First-principles data

Co₆AlSi (P4/mmm), V(Co)⁰ defect (next to 4 Al and 8 Co), 32-atom cell by SOGGA => density of states within about 0.4 eV of the Fermi level 1.276 states/eV per atom, spin polarisation near the Fermi level -54.06 %, net spin moment of the cell 24.59 μB, largest spin moment on one atom 1.517 μB
La₂In (Pnma) by TM => density of states within about 0.4 eV of the Fermi level 1.148 states/eV per atom
Hf₂ZrTiTe₈ (C2/m) by r2SCAN+rVV10 => density of states within about 0.4 eV of the Fermi level 0.316 states/eV per atom
Ti6NO (P-31c), neutral O vacancy, 64-atom cell by PBEsol => density of states within about 0.4 eV of the Fermi level 0.764 states/eV per atom
Pt₂Ni₂GeSi (P4mm), Pd(Ni) defect, 1 in 8 by optB88-vdW => density of states within about 0.4 eV of the Fermi level 0.223 states/eV per atom
Y₂PdAg (P4/mmm), Pd(Y)⁰ defect, 32-atom cell by PBEsol => density of states within about 0.4 eV of the Fermi level 0.678 states/eV per atom
L12 TiPt₃, Sn(Ti) defect, 12.5% Sn by HSE06 => density of states within about 0.4 eV of the Fermi level 0.295 states/eV per atom
Hf₃TaO (R3̄m) by PBEsol => density of states within about 0.4 eV of the Fermi level 0.644 states/eV per atom
SrAuP (Immm), Sb substituting for P, 1 in 8 by HSE06 (remark: doubtful) => density of states within about 0.4 eV of the Fermi level 0.073 states/eV per atom
Y₂Pd₆B (P4/mmm), V(Pd)⁰ defect (14-fold site), 36-atom cell by PBEsol => density of states within about 0.4 eV of the Fermi level 0.278 states/eV per atom
TiMo3N4 (P63/mmc) by LDA => density of states within about 0.4 eV of the Fermi level 0.453 states/eV per atom
Hf₂ZrCN₂ (C2/m), H(N) defect, 1 in 10 by HSE06 => density of states within about 0.4 eV of the Fermi level 0.231 states/eV per atom
Ir7Zn (Fm-3m), neutral Zn-on-Ir antisite (next to 12 Ir), 32-atom cell by r2SCAN+SOC => density of states within about 0.4 eV of the Fermi level 0.788 states/eV per atom
CrPd₃ (Pm3̄m) by r2SCAN-L => density of states within about 0.4 eV of the Fermi level 1.244 states/eV per atom, spin polarisation near the Fermi level 43.49 %, largest spin moment on one atom 3.068 μB
bcc Fe (Im3̄m) by OFR2 => density of states within about 0.4 eV of the Fermi level 0.866 states/eV per atom, spin polarisation near the Fermi level 38.03 %, largest spin moment on one atom 2.175 μB [experiment: ordered moment 2.175 μB (α, for Fe, 300 K, spin moment)]
V₃Co₁₃ (Amm2) by PBEsol (remark: doubtful) => density of states within about 0.4 eV of the Fermi level 1.284 states/eV per atom, spin polarisation near the Fermi level -23.86 %, largest spin moment on one atom 1.358 μB